Calculated properties

Task: estimate the a collision-limit estimate on r2SCAN-D4//PBE0-D3(BJ) result for the gas-phase reaction Ru(acnac)3 → Ru(acnac)2 + acnac (acnac: 4-methylamino-3-penten-2-onato) (remark: not checked against measurements).
Answer: log10 of an upper bound on the high-pressure rate constant in s⁻¹ (200 °C) -15.0, log10 of an upper bound on the high-pressure rate constant in s⁻¹ (300 °C) -8.6 and log10 of an upper bound on the high-pressure rate constant in s⁻¹ (400 °C) -4.1

Task: estimate the a collision-limit estimate on PBE0-D3(BJ) result for the gas-phase reaction SnMe3(CH2tBu) → SnMe3 + CH2tBu (remark: not checked against measurements).
Answer: log10 of an upper bound on the high-pressure rate constant in s⁻¹ (200 °C) -9.9, log10 of an upper bound on the high-pressure rate constant in s⁻¹ (300 °C) -4.6 and log10 of an upper bound on the high-pressure rate constant in s⁻¹ (400 °C) -1.0